Calculated properties

Calculations on Ta2Fe4ZnSi [P4/mmm] with r2SCAN+rVV10, quasi-harmonic to first order yield a r²SCAN orientation-averaged coefficient of linear thermal expansion at 300 K of 6.4 ppm/°C, a mean αL (r²SCAN, 300–1000 K) of 6.9 ppm/°C, an average Grüneisen parameter at 300 K (r2SCAN) of 1.62 and a thermal pressure coefficient αK_T at 300 K calculated with r²SCAN of 4.90 MPa/K.
With r2SCAN, quasi-harmonic to first order, we obtain for Ga3Si6P3N16 [P1] a r²SCAN orientation-averaged coefficient of linear thermal expansion at 300 K of 1.6 ppm/°C, a mean αL (r²SCAN, 300–1000 K) of 3.1 ppm/°C, an average Grüneisen parameter at 300 K (r2SCAN) of 0.48, a thermal pressure coefficient αK_T at 300 K calculated with r²SCAN of 1.03 MPa/K, an axial thermal expansivity along a at T = 300 K from r²SCAN of 1.4 ppm/°C and an αb (300 K, r2SCAN) of 1.3 ppm/°C.
With r2SCAN, quasi-harmonic to first order, we obtain for TbNbO4 [C2/c] a r²SCAN orientation-averaged coefficient of linear thermal expansion at 300 K of 10.0 ppm/°C, an average Grüneisen parameter at 300 K (r2SCAN) of 1.69, a thermal pressure coefficient αK_T at 300 K calculated with r²SCAN of 4.29 MPa/K, an axial thermal expansivity along a at T = 300 K from r²SCAN of 18.7 ppm/°C, an αb (300 K, r2SCAN) of 11.6 ppm/°C and a thermal expansion coefficient along the c axis at 300 K calculated with r2SCAN of -3.9 ppm/°C.
With r2SCAN, quasi-harmonic to first order, we obtain for YAl(BO3)2 [R-3] a r²SCAN orientation-averaged coefficient of linear thermal expansion at 300 K of 4.5 ppm/°C, a mean αL (r²SCAN, 300–1000 K) of 6.0 ppm/°C, an average Grüneisen parameter at 300 K (r2SCAN) of 0.90 and a thermal pressure coefficient αK_T at 300 K calculated with r²SCAN of 2.32 MPa/K.